r²SCAN run on Cr (Pm-3n), dilute Ni solute finished: relaxation volume of Ni on the Cr site = -1.5 Å³